DFT results

Within r2SCAN with HSE06's shift, glassy tin silicon tungsten oxide (Si/(Sn+Si+W) = 0.25, W/(Sn+Si+W) = 0.08) (remark: a learned potential made the glass) is found to have a calculated Tauc-plot optical bandgap of 3.20 eV and a refractive index at 633 nm of 1.927.

amorphous Zr53Hf47 oxide was studied in r2SCAN with HSE06's shift (remark: a learned potential made the glass), where its calculated Tauc-plot optical bandgap equals 5.20 eV and its refractive index at 633 nm equals 2.141.

Within r2SCAN meta-GGA, glassy ITZO (Zn:Sn:In = 38:33:29) (remark: a learned potential made the glass) is found to have a static dielectric constant of 15.2.

Within r2SCAN with HSE06's shift, glassy Se-Sb-Ge (27 at.% Sb and 19 at.% Ge, balance Se) (remark: a learned potential made the glass) is found to have a refractive index at 1550 nm of 3.512.

glassy silicon yttrium germanium oxide (Y/(Si+Y+Ge) = 0.23, Ge/(Si+Y+Ge) = 0.2) was studied in r2SCAN meta-GGA (remark: a learned potential made the glass), where its static dielectric constant equals 6.83.

Within r2SCAN+rVV10, glassy silicon yttrium calcium oxide (Y/(Si+Y+Ca) = 0.4, Ca/(Si+Y+Ca) = 0.1) (remark: a learned potential made the glass) is found to have a mass density ρ_m of 3.679 g/cm³, a Young's modulus of 83.1 GPa, a mean coordination of the cations of 5.28, an avg. bond length of 2.064 Å and a formation energy of -3.40 eV/atom.

Within r2SCAN+rVV10, glassy Sb-Te (44 at.% Te, balance Sb) (remark: a learned potential made the glass) is found to have a mass density ρ_m of 5.978 g/cm³, a Young's modulus of 23.4 GPa, an average atomic coordination of 2.78 and a formation energy of 0.0426 eV/atom.

glassy boron zinc barium oxide (Zn/(B+Zn+Ba) = 0.19, Ba/(B+Zn+Ba) = 0.15) was studied in r2SCAN meta-GGA (remark: a learned potential made the glass), where its static dielectric constant equals 7.64.

glassy silicon magnesium yttrium lanthanum oxide (Mg/(Si+Mg+Y+La) = 0.25, Y/(Si+Mg+Y+La) = 0.24, La/(Si+Mg+Y+La) = 0.15) was studied in r2SCAN meta-GGA (remark: a learned potential made the glass), where its formation energy equals -3.283 eV/atom.

Within r2SCAN meta-GGA, glassy zinc tin tungsten oxide (Sn/(Zn+Sn+W) = 0.33, W/(Zn+Sn+W) = 0.05) (remark: a learned potential made the glass) is found to have a static dielectric constant of 14.9.

Within r2SCAN meta-GGA, melt-quenched amorphous Co-Fe-B (28 at.% Fe and 25 at.% B, balance Co) (remark: a learned potential made the glass) is found to have a mass density ρ_m of 7.820 g/cm³, an average atomic coordination of 12.2, an avg. bond length of 2.406 Å and a formation energy of -0.00883 eV/atom.

amorphous Ge37Te56.7Se6.3 was studied in HSE06 hybrid DFT (remark: a learned potential made the glass), where its calculated band gap E_g excluding band-tail states equals 1.33 eV.

glassy titanium lanthanum germanium oxide (La/(Ti+La+Ge) = 0.26, Ge/(Ti+La+Ge) = 0.24) was studied in r2SCAN meta-GGA (remark: a learned potential made the glass), where its static dielectric constant equals 19.9.

Within r2SCAN with HSE06's shift, amorphous Ge7Se69S24 (remark: a learned potential made the glass) is found to have a refractive index at 1550 nm of 2.428.

Within r2SCAN with HSE06's shift, glassy zirconium strontium titanium oxide (Sr/(Zr+Sr+Ti) = 0.18, Ti/(Zr+Sr+Ti) = 0.13) (remark: a learned potential made the glass) is found to have a calculated Tauc-plot optical bandgap of 4.87 eV and a refractive index at 633 nm of 2.111.

Within r2SCAN meta-GGA, glassy HfSiON (27.9 at.% Hf, 10.3 at.% Si, 32.1 at.% O and 29.6 at.% N) (remark: a learned potential made the glass) is found to have a static dielectric constant of 18.9.